Calculated properties

formula	method	result
gas-phase reaction InH2Cl + H2 → InH3 + HCl	ωB97X-D3(BJ)	new In–H bond length in the first product 1.72 Å; Mayer bond index for the In-H bond formed in the first product 0.96; Hirshfeld stockholder charge on the first product's indium atom 0.45 e; distance between the newly bonded H and Cl atoms in the second product 1.28 Å; Mayer bond order (MBO) of the newly formed H–Cl bond in the second product 0.99
gas-phase ligand-exchange reaction InH(CH3)2 + SiH4 → InH2(CH3) + SiH3CH3	ωB97X-D3(BJ)	new In–H bond length in the first product 1.73 Å; Mayer bond index for the In-H bond formed in the first product 0.94; Hirshfeld stockholder charge on the first product's indium atom 0.50 e; distance between the newly bonded Si and C atoms in the second product 1.87 Å; Mayer bond order (MBO) of the newly formed Si–C bond in the second product 1.10; Hirshfeld partial charge q(Si) in the second product 0.31 e